{"compound": "BaRhV2O8", "space_group": "P-3", "method": "r2SCAN shifted to the HSE06 gap", "calculated onset above band gap [eV]": 0.00, "onset of direct absorption at 10 per μm [eV]": 1.57, "direct absorption at 589 nm [per μm]": 0.25, "efficiency of an ideal solar cell 0.5 μm thick by direct absorption [%]": 22.0}
{"compound": "dimercury(I) monofluorophosphate", "space_group": "Ibam", "method": "r2SCAN shifted to the HSE06 gap", "calculated onset above band gap [eV]": 0.95, "onset of direct absorption at 10 per μm [eV]": 4.08, "direct absorption at 589 nm [per μm]": 0.00, "efficiency of an ideal solar cell 0.5 μm thick by direct absorption [%]": 2.7}